Ti₂La₂SiO₉ (space group C2/m), Si_{Ti}, Wyckoff position 4g (0, 0.24, 0), chemical potential limit giving the lowest defect formation energy
functional: r2SCAN with HSE06 band edges
formation energy with the Fermi level at midgap: 0.41 eV

GeS₂O₆ (space group P2₁/c), Ga_{Ge}, growth conditions most conducive to defect formation
functional: r2SCAN with HSE06 band edges
remark: further charges may be stable
formation energy with the Fermi level at midgap: 1.02 eV

AlInCu₂Se₄ (space group I4̄2m), Mg_{In}, growth conditions most conducive to defect formation
functional: r2SCAN with HSE06 band edges
formation energy with the Fermi level at midgap: 0.13 eV

ScAgSrSe₃ (space group Pnma), V_{Sc}, growth conditions most conducive to defect formation
functional: r2SCAN with HSE06 band edges
formation energy with the Fermi level at midgap: 0.29 eV